Computed values

crystal; symmetry; system; method; ¹⁷O principal hyperfine coupling constant (smallest in magnitude) [MHz]; principal component of A(¹⁷O) with the second-largest magnitude [MHz]; ¹⁷O HFC principal value Aii (greatest in magnitude) [MHz]; core-polarization contribution to the ¹⁷O isotropic hyperfine coupling constant [MHz]
monoclinic ZrO2; P21/c; osmium substituting for zirconium (Os_{Zr}), charge -1, spin 1/2, about C1 symmetry, nucleus: O with 3 Zr at 2.14 to 2.28 Å and 1 Os at 2.16 Å, 2.16 Å from the atom with the most spin; HSE06; -4.06; -5.31; -16.4; 1.81